Q: What does optB88-vdW give for orthorhombic Hf3ZrO8 (Amm2, no. 38) (+1.6% biaxial strain in the (001) plane, other dimensions held)?
A: The calculated energy gap is 4.20 eV.

Q: What does PBEsol give for trigonal RbAgI2 (P-3m1, no. 164) (on the lattice of RbAgBr2)?
A: The calculated energy gap is 2.33 eV.

Task: estimate the HSE06@PBE result for cubic MgLa2S4 (Fd-3m, no. 227) (at 3 GPa).
Answer: calculated energy gap 2.50 eV

Task: estimate the PBEsol result for orthorhombic TiNbRh4Al2 (Pmm2, no. 25) (on the lattice of TiNbCo4Al2).
Answer: calculated energy gap 0.00 eV

Task: estimate the PBE+D3 result for trigonal Sn3Si (P3m1, no. 156).
Answer: calculated energy gap 0.00 eV

Task: estimate the r2SCAN+D3(BJ) result for InN (F-43m).
Answer: calculated energy gap 0.00 eV
Experimentally, InN (F-43m) has a band gap of 0.61 eV (zincblende, direct).

Task: estimate the r2SCAN result for rhombohedral W4Cr (R-3m, no. 166) (-1% biaxial strain in the (11-20) plane).
Answer: calculated energy gap 0.00 eV

Q: What does PBEsol give for Ti2InC (P63/mmc) (at 12 GPa)?
A: The calculated energy gap is 0.00 eV.
Measurements on Ti2InC (P63/mmc) at ambient pressure find a band gap of 0 eV (a metal, no gap).